Calculated properties

zinc disulfide (ZnS2) (Pa-3, no. 205) (geometry optimized with r2SCAN) was studied in an optimally tuned hybrid with spin-orbit coupling, where its theoretical band gap equals 2.7 eV. In the lab, it shows a band gap of 2.7 eV. calcium fluoride (CaF2) (Fm-3m, no. 225) was studied in r2SCAN+D3, where its highest zone-center phonon frequency with LO-TO splitting equals 481 1/cm and its LO(Γ) frequency equals 481 1/cm. In experiments on it, the zone-centre LO phonon is 472 cm⁻¹ (fluorite, 80 K). ceria (CeO2) (Fm-3m, no. 225) was studied in r2SCANh, where its TO(Γ) frequency equals 269 1/cm. When it is measured, the zone-centre TO phonon is 275 cm⁻¹ (F1u mode). Within HSEsol, tetragonal WSi2 (I4/mmm) is found to have a formation energy per atom of -0.4 eV atom⁻¹. As measured, it has a formation enthalpy of -92 kJ/mol (MoSi2-type, C11b, 298 K). fluorapatite (calcium fluoride phosphate) was studied in r2SCAN+D4, where its formation energy per atom equals -3.3 eV atom⁻¹. Measurements on it find a formation enthalpy of -13744 kJ/mol for Ca10(PO4)6F2 (fluoroapatite, single crystal, 298 K). 1T-VSe2 (P-3m1) was studied in PBE+D3, where its formation energy per atom equals -0.7 eV atom⁻¹. KSb5S8 (Pc, no. 7) was studied in r2SCAN0, where its theoretical smallest direct band-gap energy Eg,dir equals 3.19 eV. Experimentally, it has an optical gap of 1.82 eV (crystalline). Within SCAN, α-ThSi2-type lanthanum disilicide is found to have a formation energy per atom of -0.7 eV atom⁻¹. When it is measured, the formation enthalpy is -0.633 eV/atom (298 K).